| Formula | Symmetry | System | Method | Remark | Result |
|---|---|---|---|---|---|
| orthorhombic ScSbTe₃ | #62 | yttrium incorporated on the scandium sublattice (YSc), 12.5% Y | HSE06 | doubtful: differences from other cells or methods may come from unequal k-meshes, smearings or other settings | computed largest energy gap near the Fermi level 1.141 eV; computed occupied-unoccupied gap 1.141 eV |
| γ-ZrH | - | - | PBEsol | - | DOS within ~0.4 eV of E_F 0.556 states/eV per atom |
| Mn | I-43m | Co substituting for Mn (site 1 of 4), 1 in 29 | PBEsol | - | unit-cell parameter a 8.477 Å; average bond length at the dopant site (16 nearest neighbors) 2.630 Å; volume change per atom -0.332 % |
| M-type GdTaO4 | C2/c | Sn substituting for Ta, 1 in 4 | TASK | - | net magnetic moment of the simulation cell (spin only) 27 Bohr magnetons; maximum spin magnetic moment on a single atom 6.746 Bohr magnetons |
| tetragonal YFe₂BSi (1 0 0) surface | #107 | 3.7 Å film | PET-OMat-S (machine-learned potential) | - | surface energy σ 1.9 J/m^2 |
| tetragonal Mg₄ZnSn₃ intermetallic | #123 | (1 1 0) face, 4.5 Å film | HISS | - | computed band gap 0.0 eV |
| tetragonal La₃Cu intermetallic | #123 | - | optB88-vdW | - | computed band gap 0.0 eV |
| monoclinic MnSnSe₄ (manganese tin selenide) | #12 | two-dimensional (2D) nanosheet, 1 layer | HSE06 | - | magnetic moment per atom 0.5 Bohr magnetons per atom |
| Be2Zn2Te3S | Cm | - | LDA | - | computed band gap 1.1 eV |
| RbO8 | P4/mmm | neutral Rb interstitial, 36-atom cell, Rb-rich | TM | doubtful: it includes the strain energy of another functional's geometry | formation enthalpy -1.8 eV |
| orthorhombic ZrSbSe (1 0 0) surface | #71 | 9.4 Å film | TASK | - | DOS within ~0.2 eV of E_F 0.132 states/eV per atom |
| orthorhombic ordered Ga₀.₂Al₀.₈N (0 0 1) surface | #71 | 14.4 Å film | LDA | doubtful: it includes the strain energy of another functional's geometry | surface energy σ 3.5 J/m^2 |
| triclinic In₂AlNP₂ | #1 | sulfur incorporated on the nitrogen sublattice (SN) (next to 4 In), 1 in 4 | r2SCAN | doubtful | ΔE_sub -1.5 eV |
| tetragonal YSeF (1 0 1) surface | #129 | 10.1 Å film | HSE06 | - | surface energy σ 0.7 J/m^2 |
| monoclinic Au₈CuSn₂ intermetallic | #12 | - | r2SCAN+SOC | - | computed band gap 0.0 eV |
| tetragonal V₃Mo₂Ru intermetallic | #123 | (1 0 1) face, 11.4 Å film | HSE06 | doubtful: it includes the strain energy of another functional's geometry | surface energy σ 3.3 J/m^2 |